{"compound": "Pb2BiNbO6", "space_group": "Amm2", "system": "-3% biaxial strain in the (010) plane, other dimensions held", "method": "HSE06@PBE", "computed band gap [eV]": 2.45}